{"compound": "Hf2MoWO10", "space_group": "Cm", "method": "PBE", "energy of mixing ΔE_mix (reference states: HfMoO₅ and HfWO₅, both in space group Pm) [meV per atom]": 1.308}